ZrTi6Ge4 in R-3m, (0001) surface, 7.0 Å film | r2SCAN | calculated band gap 0.00 eV
RhNi$_{3}$Ag$_{2}$ intermetallic in P1 | r2SCAN | calculated band gap 0.00 eV
MnYLaKO$_{5}$ in Imm2 | HISS (remark: doubtful) | calculated band gap 1.98 eV
V$_{2}$CS in R$\bar{3}$m | LDA | calculated band gap 0.00 eV
CrPO$_{5}$ in P4/n, isolated sheet, 1L | HISS | calculated band gap 4.66 eV
MgZnHg$_{2}$Te$_{4}$ (magnesium zinc mercury telluride) in Fmm2 | PBEsol | calculated band gap 0.35 eV
ScAgSe$_{2}$ (scandium silver selenide) in P$\bar{3}$m1, (10$\bar{1}$0)-oriented surface, film thickness 6.7 Å | MVS | calculated band gap 1.80 eV
Pt$_{3}$TeS$_{4}$Se in R3, isolated sheet, 1L | vdW-DF-cx | calculated band gap 1.54 eV